How well do first-principles methods describe Cs2NaAlF6 (Fm-3m)?

Lattice constant a: calculated: r2SCAN 8.598 Å; LDA 8.379 Å | expt.: 8.628 Å (cubic elpasolite, high-pressure form)